DFT results

Ti3Mo2 [R-3m] | SevenNet-0 (machine-learned potential) | isotropic shear modulus μ (Hill approximation): 30.10 GPa | isotropic Young's modulus in the Voigt–Reuss–Hill (VRH) scheme: 85.36 GPa | C<sub>11</sub>: 209.1 GPa | C<sub>12</sub>: 154.2 GPa | C<sub>13</sub>: 149.8 GPa | C<sub>33</sub>: 232.5 GPa
tetragonal HgPbS<sub>2</sub> (mercury lead sulfide) [P-4m2, tetragonal], under 1 GPa | N12 | computed energy gap: 0.7 eV
trigonal Cd<sub>3</sub>MgS<sub>3</sub>Se [P3m1, trigonal] | DFT-HSE06 | volume per atom: 26 Å3/atom
hexagonal KICl<sub>2</sub> (potassium dichloroiodate) [P6<sub>3</sub>/mmc, hexagonal] | r2SCAN+D3(BJ)-ATM (remark: without LO-TO splitting) | maximum zone-center phonon frequency (no LO-TO splitting): 284 cm^-1
In3TiRh4 [P4/mmm] | DFT-HSE06 | lowest Γ-point phonon frequency excluding acoustic modes (imaginary reported as negative): 104.1 cm^-1
trigonal Al<sub>4</sub>AsP<sub>2</sub>Sb [P3m1, trigonal] | DFT-PBEsol | C<sub>13</sub>: 37.33 GPa | C<sub>33</sub>: 147.8 GPa | C<sub>44</sub>: 29.28 GPa | polycrystalline Poisson's ratio ν (Hill average): 0.280 | empirical-model Hv: 5.597 GPa | polycrystalline P-wave velocity: 6.064 km s⁻¹
cubic Ba<sub>2</sub>ScVO<sub>6</sub> (barium scandium vanadium oxide) [Fm-3m, cubic] | DFT-PBEsol (remark: without LO-TO splitting) | maximum zone-center phonon frequency (no LO-TO splitting): 755 cm^-1
Sn2Se [Cmcm], at 2 GPa | r2SCAN+rVV10 | volume per atom: 30 Å3/atom
monoclinic F<sub>4</sub>SbTl [C2, monoclinic] | r2SCANh | computed energy gap: 5.1 eV
SnPbGe7Si [Cm] | DFT-HSE06 | DOS within ~0.4 eV of E<sub>F</sub>: 0.023 states/eV per atom | ΔE<sub>mix</sub> vs. Imm2 Sn<sub>2</sub>Ge<sub>7</sub>Si and Imm2 Pb<sub>2</sub>Ge<sub>7</sub>Si: 0.848 meV/atom
trigonal AuAgF<sub>6</sub> (gold silver fluoride) [P312, trigonal] | DFT-r2SCAN (remark: doubtful) | computed E<sub>g</sub> (direct): 0.845 eV
rhombohedral CGeZr<sub>2</sub> [R3m, rhombohedral] | DFT-r2SCAN | formation energy: -0.9 eV/atom